Simulation summary

| crystal | symmetry | system | measured | theory | remark | surface energy per unit area [J/m²] |
|---|---|---|---|---|---|---|
| Rh | Fm-3m | (001) surface, 23.0 Å film | - | WC | doubtful: it includes the strain energy of another functional's geometry | 2.79 |
| zirconium disilicide | Cmcm, orthorhombic | (001) slab, film thickness 9.1 Å | - | DFT (PBEsol) | - | 1.74 |
| ordered Zr0.5Hf0.5O2 | I-4m2, tetragonal | (100) slab, film thickness 8.0 Å | - | revPBE | doubtful: it includes the strain energy of another functional's geometry | 0.81 |
| Ag2Al5Cu3 | C2/m, monoclinic | (010) slab, film thickness 6.2 Å | - | PET-OMat-S (machine-learned potential) | - | 1.04 |
| Ni2GeSi | Pmn21 | (100) surface, 5.1 Å film | - | SevenNet-0 (machine-learned potential) | - | 1.27 |
| WC-type niobium nitride | P-6m2, hexagonal | (11-20) slab, film thickness 7.4 Å | - | MACE-MPA-0 (machine-learned potential) | - | 2.40 |
| ordered W0.5Mo0.5Si2 | P4/mmm, tetragonal | (110) slab, film thickness 9.0 Å | - | DFT (PBEsol) | - | 2.49 |
| anatase titanium dioxide | - | (100) slab, film thickness 7.5 Å | TiO2 (anatase, I41/amd): mean surface energy = 0.74 J/m² (anhydrous surface) | DFT (PBEsol) | - | 0.64 |
| zinc-blende cadmium selenide | - | (110) slab, film thickness 11.0 Å | - | DFT (PBE) | - | 0.27 |
| wurtzite CdTe | P63mc | (10-10) surface, 16.2 Å film | - | PBE+D3 | doubtful: it includes the strain energy of another functional's geometry | 0.37 |
| Mo | Im-3m | (001) surface, 6.3 Å film | Mo (bcc, Im-3m): mean surface energy = 2.2 J/m² | RPBE | doubtful: it includes the strain energy of another functional's geometry | 3.07 |
| BiPdSb | P-1, triclinic | (110) slab, film thickness 9.4 Å | - | DFT-LDA | doubtful: it includes the strain energy of another functional's geometry | 0.69 |
| B4Co2Mo | Immm, orthorhombic | (001) slab, film thickness 12.3 Å | - | MACE-MPA-0 (machine-learned potential) | - | 2.52 |
| CdPbS2 | Pmn2_1, orthorhombic | (100) slab, film thickness 3.9 Å | - | DFT-LDA | doubtful: it includes the strain energy of another functional's geometry | 0.35 |
| GaAlAsSb | P3m1 | (11-20) surface, 4.2 Å film | - | r2SCAN meta-GGA | doubtful: it includes the strain energy of another functional's geometry | 0.46 |
| Al2CuNi | P4/mmm, tetragonal | (110) slab, film thickness 4.1 Å | - | DFT (PBE) | - | 1.27 |